Task: estimate the r2SCAN meta-GGA result for Hf₂Pt₂Co₂ZnGa (space group P4̄m2, no. 115) (+2.25% uniaxial strain along [110]).
Answer: net magnetic moment 0.38 μB per atom

Q: What does OFR2 give for Ru₇Pt (space group P4/mmm, no. 123)?
A: The density of states within about 0.2 eV of the Fermi level is 1.005 states/eV per atom.